Calculated properties

| Crystal | Symmetry | System | Theory | Remark | Result |
|---|---|---|---|---|---|
| monoclinic Cu4KAsS4 | P21, No. 4 | germanium incorporated on the arsenic sublattice, at the allowed chemical potentials that minimize its formation energy | r2SCAN with HSE06 band edges | further charges may be stable | defect formation energy at mid-gap 0.46 eV |
| pyrochlore La2Hf2O7 | Fd-3m | interstitial Hf | HSE06 | - | (4+/3+) charge transition level above the VBM 4.14 eV; (4+/3+) charge transition level below the CBM 1.84 eV; (3+/2+) charge transition level above the VBM 4.22 eV; (3+/2+) charge transition level below the CBM 1.77 eV; (2+/2-) charge transition level above the VBM 4.81 eV; (2+/2-) charge transition level below the CBM 1.17 eV |